DFT results

crystal	system	theory	remark	stable defect charge state q from VBM to CBM of Si [e]
Si dangling bond (backed by three O) with added H near the interface of SiO2 on Si(001) (model 4)	3.8 Å from interface 1 on the amorphous SiO<sub>2</sub> side	HSE	one site in one model; shallow levels aren't counted; a lower structure may be missing	0.00